First-principles data

DFT-r2SCAN gives Ca2RhPt3 (R-3m) (+4.5% shear strain between [1-100] and [0001]) a lowest optical phonon at the zone centre (negative if imaginary) of 78.43 cm⁻¹.
Hartree-Fock gives NaSbSe₂ (R3̄m, rhombohedral) (under biaxial strain of +1.5% in the (112̄0) plane) a lowest optical phonon at the zone centre (negative if imaginary) of -155.9 cm⁻¹.
DFT-r2SCAN gives ordered AlP₀.₆Sb₀.₄ (R3m, rhombohedral) a lowest optical phonon at the zone centre (negative if imaginary) of 44.90 cm⁻¹.
DFT-HSE06 predicts that Sr₂FeTaO₆ (Fm3̄m, cubic) (remark: not the ground state) has a lowest optical phonon at the zone centre (negative if imaginary) of -118.9 cm⁻¹.
r²SCAN+D3(BJ) predicts that Te2As2S (R-3m) has a lowest optical phonon at the zone centre (negative if imaginary) of 47.66 cm⁻¹.
DFT-PBEsol predicts that ordered W₀.₅Mo₀.₅Al (Cmmm, orthorhombic) has a lowest optical phonon at the zone centre (negative if imaginary) of -89.79 cm⁻¹.
EAM (force field) gives Ti₃MoCu₂ (P3̄m1, trigonal) a lowest optical phonon at the zone centre (negative if imaginary) of 88.76 cm⁻¹.
DFT (LDA) gives Ti2WCu (P4/mmm) a lowest optical phonon at the zone centre (negative if imaginary) of 145.9 cm⁻¹.